Computed values

Within r2SCAN+rVV10, the (010) facet of As2SY3 [Immm] is found to have a surface formation energy of 0.9 J/m^2.